{"compound": "Zr4AlC2Sb", "space_group": "P-6m2", "system": "neutral V_Sb, periodic cell with 32 atoms", "method": "LAK", "N(E) within ~0.4 eV of EF [states/eV per atom]": 0.423}
{"compound": "ordered Si0.5Ge0.3Sn0.2", "space_group": "Cm", "system": "neutral V_Sn (next to 4 Ge), periodic cell with 30 atoms", "method": "r2SCAN", "calculated HOMO-LUMO energy gap ΔEHL [eV]": 0.000}
{"compound": "BaSi4O9", "space_group": "P-6c2", "system": "Ir substituting for Si (4-fold site), 1 in 8", "method": "PBEsol+SOC", "total spin magnetic moment of the cell [Bohr magnetons]": 0.968, "largest atomic spin magnetic moment [Bohr magnetons]": 0.507, "largest orbital moment magnitude on any atom [Bohr magnetons]": 0.230}
{"compound": "Sc6PtBi2 intermetallic", "space_group": "P31m", "system": "neutral V_Bi, supercell size: 27 atoms, reference: pure elements", "method": "OFR2", "remark": "doubtful: it includes the strain energy of another functional's geometry", "formation energy [eV]": 3.40}